Simulation summary

ZrMoS4, 2D sheet, +2.4% biaxial strain in its plane
functional: optB88-vdW
energy relative to the unstrained structure: 15.18 meV per atom
mean in-plane stress (σ_xx + σ_yy)/2 (negative in compression): 2.869 N/m

cubic BaZrO3 (Pm-3m), +0.5% uniaxial strain along [111]
functional: PET-OMat-S (machine-learned potential)
energy relative to the unstrained structure: 0.268 meV per atom
tension-positive uniaxial stress: 1.095 GPa

InAlZnO4 (R3m), +1% biaxial strain in the (0001) plane
functional: SevenNet-0 (machine-learned potential)
energy relative to the unstrained structure: 1.761 meV per atom
mean in-plane stress σ_∥ (positive = tensile): 2.399 GPa

chalcopyrite CuTlSe2, -2.25% biaxial strain in the (110) plane
functional: LDA
energy relative to the unstrained structure: 7.945 meV per atom
mean in-plane stress σ_∥ (positive = tensile): -2.296 GPa

marcasite-type RuAs2 (Pnnm), +1.5% uniaxial strain along [010]
functional: SevenNet-l3i5 (machine-learned potential)
energy relative to the unstrained structure: 1.856 meV per atom
tension-positive uniaxial stress: 2.356 GPa

KBiHf2O6 (Pmm2), -1.5% uniaxial strain along [010]
functional: GGA-PBE
energy relative to the unstrained structure: 2.203 meV per atom
tension-positive uniaxial stress: -3.159 GPa

HfMoN2 (P-6m2), +2.4% biaxial strain in the (11-20) plane
functional: GGA-PBE
remark: doubtful
energy relative to the unstrained structure: 24.24 meV per atom

ordered Mg0.5Zn0.5O (P3m1), +2.4% uniaxial strain along [0001]
functional: GGA-PBE
energy relative to the unstrained structure: 2.639 meV per atom
tension-positive uniaxial stress: 3.158 GPa

ordered Cd0.25Zn0.75S0.5Te0.5 (Cmm2), +2% biaxial strain in the (010) plane, other dimensions held
functional: PBE+D3
energy relative to the unstrained structure: 7.409 meV per atom
mean in-plane stress σ_∥ (positive = tensile): 2.216 GPa

ordered Si0.5Ge2.5N4 (Cc), -1.6% biaxial strain in the (001) plane
functional: GGA-PBEsol
energy relative to the unstrained structure: 7.094 meV per atom
mean in-plane stress σ_∥ (positive = tensile): -5.926 GPa

scheelite ZrGeO4, +2.4% biaxial strain in the (110) plane, other dimensions held
functional: rigid-ion Morse (force field)
energy relative to the unstrained structure: 19.00 meV per atom
mean in-plane stress σ_∥ (positive = tensile): 11.17 GPa

TiSe2O6 (P2_1/c), -3% biaxial strain in the (100) plane
functional: r2SCAN+D3(BJ)-ATM
energy relative to the unstrained structure: 6.885 meV per atom
mean in-plane stress σ_∥ (positive = tensile): -2.829 GPa

Cd4Hg4S7Se (Pm), -0.5% biaxial strain in the (001) plane
functional: RPBE
energy relative to the unstrained structure: 0.312 meV per atom
mean in-plane stress σ_∥ (positive = tensile): -0.365 GPa

zinc-blende InBi, -1.6% biaxial strain in the (110) plane
functional: PET-OMat-S (machine-learned potential)
energy relative to the unstrained structure: 2.949 meV per atom
mean in-plane stress σ_∥ (positive = tensile): -0.814 GPa

ordered TiS0.5SeTe0.5 (P3m1), +1.5% biaxial strain in the (0001) plane
functional: rev-vdW-DF2
energy relative to the unstrained structure: 3.736 meV per atom
mean in-plane stress σ_∥ (positive = tensile): 1.780 GPa

ZrRuN2 (R-3m), +2.4% shear strain between [0001] and [1-100]
functional: PET-OMat-S (machine-learned potential)
energy relative to the unstrained structure: 3.727 meV per atom
tangential stress: 4.610 GPa

KScSn2O6 (Pmm2), -1.5% biaxial strain in the (010) plane
functional: GGA-PBE
energy relative to the unstrained structure: 4.273 meV per atom
mean in-plane stress σ_∥ (positive = tensile): -3.045 GPa

ordered WSe0.25Te1.75 (P3m1), -2% biaxial strain in the (0001) plane
functional: rev-vdW-DF2
energy relative to the unstrained structure: 10.59 meV per atom
mean in-plane stress σ_∥ (positive = tensile): -3.495 GPa

rock-salt CaS (Fm-3m), +6.75% shear strain between [110] and [001]
functional: MACE-MPA-0 (machine-learned potential)
energy relative to the unstrained structure: 10.73 meV per atom
tangential stress: 2.178 GPa

cubic BaTiO3 (Pm-3m), +1.5% biaxial strain in the (001) plane, other dimensions held
functional: PET-MAD-S 1.6 (machine-learned potential)
energy relative to the unstrained structure: 6.910 meV per atom
mean in-plane stress σ_∥ (positive = tensile): 5.591 GPa

Co2PtNi (Cmmm), -0.75% uniaxial strain along [001]
functional: EAM (force field)
energy relative to the unstrained structure: 0.370 meV per atom
tension-positive uniaxial stress: -1.291 GPa

PbGeO3 (Pm-3m), +2% uniaxial strain along [001], other dimensions held
functional: vdW-DF-cx
energy relative to the unstrained structure: 3.674 meV per atom
tension-positive uniaxial stress: 4.843 GPa

spinel CdGa2O4 (Fd-3m), +2% uniaxial strain along [110]
functional: PET-MAD-S 1.6 (machine-learned potential)
energy relative to the unstrained structure: 2.031 meV per atom
tension-positive uniaxial stress: 2.895 GPa

ordered GeZr0.5Ti0.5O4 (P2), +1.5% biaxial strain in the (001) plane
functional: GGA-PBE
energy relative to the unstrained structure: 3.505 meV per atom
mean in-plane stress σ_∥ (positive = tensile): 3.194 GPa